{"formula": "the gas-phase dissociation NiH(dmamp) → NiH + dmamp", "case": "dmamp: 1-dimethylamino-2-methyl-2-propoxo", "xc": "B2GP-PLYP-D3(BJ)//ωB97X-D3(BJ)", "remark": "not checked against measurements; spin-contaminated", "0 K bond dissociation energy [eV]": 4.23}